La5SrAs6 (C2/m) / r²SCAN+rVV10 / unscreened free-electron (Drude) plasma energy 2.39 eV / smallest principal value of unscreened ħω_p 2.32 eV / position of the lowest plasmon resonance 10.44 eV / solar absorptance at zero transmittance 68 % / luminous transmittance T_lum for a 10 nm thin film 53 % / width of the hyperbolic region 0.00 eV
SnU2S6 (C2/m) / HSE06 / theoretical smallest direct band-gap energy Eg,dir 1.55 eV
Co5Th (P6/mmm) / r²SCAN / theoretical band-gap energy (incl. SOC) 0.00 eV
AuPtLaSi2 (P4/nmm) / r²SCAN / Im ε_inter at ħω = 3 eV 12 / Im ε_inter at ħω = 5 eV 8.1
In4Pt2Ni (R-3m) / r²SCAN / mean Bader basin volume V_Bader of Ni 14.9 Å^3 / mean Bader basin volume V_Bader of Pt 24.7 Å^3 / mean Bader basin volume V_Bader of In 19.5 Å^3
SnCs2Te3 (P-1) / r²SCAN+rVV10 / minimum tin–tellurium bond distance d_min 2.69 Å / minimum cesium–tellurium bond distance d_min 3.78 Å
CrSbO2F6 (P-1) / r²SCAN+U+rVV10 / avg. spin mag. moment per Cr (own + induced) 1 Bohr magnetons
Au5Cu2Pt (Pbam) / r²SCAN / mean Bader basin volume V_Bader of Pt 17.4 Å^3 / mean Bader basin volume V_Bader of Cu 11.2 Å^3 / mean Bader basin volume V_Bader of Au 17.4 Å^3